DFT results

[binary-encounter-Bethe (BEB) theory on Hartree-Fock orbitals with an ωB97M-V threshold] gaseous RuHCl3, name: trichlorohydridoruthenium (remark: not checked against measurements; Hartree-Fock's electronic state may differ from DFT's; a ground state's spin is unsure): total electron-impact ionization cross section at 70 eV = 14.0 Å², total electron-impact ionization cross section at 100 eV = 13.7 Å², total electron-impact ionization cross section at 200 eV = 10.9 Å², total electron-impact ionization cross section at 500 eV = 6.39 Å², total electron-impact ionization cross section at 1000 eV = 3.87 Å²